Q: What does r2SCAN on HSE06 geometries give for a N–Se defect pair (N$_\text{Si}$–Se$_\text{Si}$) in c-silicon (charge 0, spin 1/2, about C3v symmetry, nucleus: Si with 4 Si at 2.36 Å, 5.88 Å from the atom with the most spin, mean of 6 alike) (remark: the cell is far too small for this state; sensitive to the k-mesh; the isotropic part lacks core polarization)?
A: The isotropic ²⁹Si hyperfine coupling a is -14.5 MHz and the axial ²⁹Si hyperfine coupling b (A∥ = a + 2b) is -0.43 MHz.

Task: estimate the DD-PBE0 on HSE06 geometries result for a La–P defect pair (La$_\text{Hf}$–P$_\text{Si}$) in hafnon (hafnium orthosilicate) (charge -1, spin 1/2, about C1 symmetry, nucleus: Si with 4 O at 1.62 to 1.63 Å, 3.29 Å from the atom with the most spin) (remark: this charge is never the stable one; the isotropic part lacks core polarization).
Answer: isotropic ²⁹Si hyperfine coupling a 2.44 MHz and axial ²⁹Si hyperfine coupling b (A∥ = a + 2b) -0.66 MHz

Q: What does HSE06 give for a Zn interstitial in zinc-blende SiGe (an ordered alloy, charge +1, spin 1/2, about Td symmetry, nucleus: Si with 4 Ge at 2.41 to 2.47 Å and 1 Zn at 2.50 Å, 2.5 Å from the atom with the most spin, mean of 4 alike) (remark: the isotropic part lacks core polarization)?
A: The isotropic ²⁹Si hyperfine coupling a is -56.0 MHz and the axial ²⁹Si hyperfine coupling b (A∥ = a + 2b) is 1.08 MHz.

Task: estimate the HSE06 result for Au substituting for Si in zinc-blende silicon carbide (3C polytype, charge +2, spin 1/2, about C3v symmetry, nucleus: Si with 4 C at 1.88 to 1.89 Å, 3.43 Å from the atom with the most spin, mean of 3 alike) (remark: the isotropic part lacks core polarization).
Answer: isotropic ²⁹Si hyperfine coupling a 2.55 MHz and axial ²⁹Si hyperfine coupling b (A∥ = a + 2b) -0.24 MHz

Task: estimate the PBEsol on HSE06 geometries result for a Rh interstitial in beta-silicon nitride (P6$_{3}$/m, #176) (charge -2, spin 1/2, about C3h symmetry, nucleus: Si with 4 N at 1.77 to 1.85 Å and 1 Rh at 2.47 Å, 2.47 Å from the atom with the most spin, mean of 3 alike) (remark: this charge is never the stable one; the isotropic part lacks core polarization).
Answer: isotropic ²⁹Si hyperfine coupling a -23.7 MHz and axial ²⁹Si hyperfine coupling b (A∥ = a + 2b) -5.14 MHz

Task: estimate the PBEsol on HSE06 geometries result for Mn on Si's site in Si2N2O (Cmc21) (charge -1, spin 2, about C1 symmetry, nucleus: Si with 1 O at 1.64 Å and 3 N at 1.68 to 1.74 Å, 3.16 Å from the atom with the most spin) (remark: the isotropic part lacks core polarization).
Answer: isotropic ²⁹Si hyperfine coupling a -5.58 MHz and axial ²⁹Si hyperfine coupling b (A∥ = a + 2b) -0.58 MHz

Q: What does HSE06 give for an Al–Li defect pair (Al$_\text{Si}$–Li$_\text{i}$) in alpha-quartz silicon dioxide (P3$_{2}$21, #154) (charge -1, spin 1/2, about C1 symmetry, nucleus: Si with 4 O at 1.65 to 1.73 Å, with the most spin) (remark: this charge is never the stable one; the isotropic part lacks core polarization)?
A: The isotropic ²⁹Si hyperfine coupling a is -387 MHz and the axial ²⁹Si hyperfine coupling b (A∥ = a + 2b) is -23.3 MHz.